With r²SCAN, we obtain for a Zn atom (bonded to 4 O; 2.75 Å from the defect) at interstitial H (charge -1; as a hydroxyl; nearest metals In at 2.5 Å, Zn at 2.7 Å, Zn at 2.7 Å, In at 3.6 Å and Ga at 3.6 Å) in low-density amorphous InGaZnO4 (4.75 g/cm³) (remark: not checked against measurements; a learned potential made the glass; metals trap two of the electrons, and in HSE06 such forms are almost never as stable as charge +1; without the cell's charged background, about 0.2 eV higher per unit of positive charge; with the core hole its sign may differ) a Zn 1s binding energy shift without final-state effects, relative to the Zn average in the defect-free film of 0.31 eV and an initial-state zinc 1s core-electron binding energy minus that of the same atom without the defect of -0.11 eV.
With HSE06, we obtain for yttrium substituting for germanium adjacent to phosphorus substituting for germanium (YGe–PGe) in alpha-quartz GeO2 (charge +1, spin 1/2, about C1 symmetry, nucleus: P with 4 O at 1.49 to 1.56 Å, part of the defect, 3.65 Å from the atom with the most spin) (remark: a lower, rearranged state exists) an atomic spin population (Voronoi partitioning) of 0.000 electrons.
With r2SCAN with half a core hole, we obtain for the O atom (of those within 4 Å) whose 1s level changes most at an O vacancy (charge +2) in amorphous In-Ga-Zn-O (In:Ga:Zn = 1:1:4) (remark: such values missed their lab check; a learned potential made the glass; some sites include a lasting rearrangement of the glass) a site-averaged O K-edge XANES centroid for O coordinated by 1 In + 1 Ga + 1 Zn (5 sites, range 528–548 eV, broadening 1 eV, aligned to the experimental ZnO peak) of 538.70 eV, a centroid of the O K-edge X-ray absorption spectrum between 528 and 548 eV, broadened by 1 eV, aligned to the experimental peak of ZnO and averaged over the 4 sites where O is coordinated by 4 Zn of 538.73 eV, a mean shift of the O K-edge absorption onset relative to the same atom in the defect-free structure (24 sites) of -0.19 eV, an O K-edge absorption onset shift relative to the same atom without the defect, minimum over 24 sites of -1.13 eV, an O K-edge absorption onset shift relative to the same atom without the defect, maximum over 24 sites of 0.63 eV and a 1σ scatter of the energy shift of the O K-edge XAS onset over 24 sites of 0.50 eV.
With HSE06, we obtain for a Si atom (bonded to 3 O at 1.63 to 1.64 Å and 1 Si at 2.37 Å; 1.4 Å from the defect's centre; 2.6 Å into the amorphous SiO2 from the interface at the Ga face (0001) of GaN) at an O vacancy (charge 0; 2.5 Å into the amorphous SiO2 from the interface at the Ga face (0001) of GaN) in a stack of SiO2 on the polar faces of GaN (remark: one small model of the interface) an IAO partial charge on Si in the ground state of 1.38 e.